DFT results

InP in F-43m, ordered alloy with Sn on 1 of 8 In sites, neutral In7SnP8 cell of symmetry F-43m, in shear on (111) along [11-2], other stresses relaxed / DFT-r2SCAN / true shear stress τ at γ = 42% 3.57 GPa / true shear stress τ at γ = 45.5% 3.60 GPa / true shear stress τ at γ = 47.2% 3.55 GPa / true shear stress τ at γ = 49% 3.35 GPa
CuBe in Pm-3m, in shear on (112) along [-1-11], other stresses relaxed / DFT-PBEsol / true shear stress τ at γ = 21% 4.27 GPa / true shear stress τ at γ = 22.8% 4.28 GPa / true shear stress τ at γ = 24.5% 4.31 GPa / true shear stress τ at γ = 28% 4.64 GPa / true shear stress τ at γ = 28.9% 4.73 GPa / true shear stress τ at γ = 29.8% 4.77 GPa
Ge in Fd-3m, ordered substitutional alloy with Ti occupying 1/16 of the Ge sites, F-43m Ge$_{15}$Ti cell, zero net charge, (111)[11-2] shear deformation with all other strains free to relax / DFT-PBEsol / true shear stress τ at γ = 1.4% 0.39 GPa / true shear stress τ at γ = 3.5% 0.94 GPa / true shear stress τ at γ = 7% 1.80 GPa / true shear stress τ at γ = 8.8% 2.18 GPa / true shear stress τ at γ = 10.5% 2.51 GPa / true shear stress τ at γ = 11.4% 2.62 GPa
Mo$_{5}$Si$_{3}$ in I4/mcm, W$_{5}$Si$_{3}$-type, (110)[1-11] shear, other stress components relaxed / DFT-r2SCAN / true shear stress τ at γ = 21% 18.8 GPa / true shear stress τ at γ = 24.5% 19.4 GPa / true shear stress τ at γ = 26.2% 19.0 GPa
TaAl$_{3}$ in I4/mmm, D0₂₂, (001)[010] shear, other stress components relaxed / RPBE / true shear stress τ at γ = 21% 14.8 GPa
Sb2Te3 in R-3m, tetradymite structure, in shear on (0001) along [2-1-10], other stresses relaxed / r2SCAN+rVV10 / true shear stress τ at γ = 1.4% 0.23 GPa / true shear stress τ at γ = 2.4% 0.39 GPa / true shear stress τ at γ = 3% 0.44 GPa / true shear stress τ at γ = 3.5% 0.50 GPa / true shear stress τ at γ = 4.4% 0.55 GPa / true shear stress τ at γ = 5.2% 0.57 GPa
HfSi$_{2}$ in Cmcm, C49 phase (c < a < b setting), (010)[100] shear, remaining stress components relaxed to zero / RPBE / true shear stress τ at γ = 1.4% 1.43 GPa / true shear stress τ at γ = 3.5% 3.54 GPa / true shear stress τ at γ = 7% 6.79 GPa / true shear stress τ at γ = 10.5% 9.57 GPa / true shear stress τ at γ = 14% 11.8 GPa / true shear stress τ at γ = 17.5% 13.3 GPa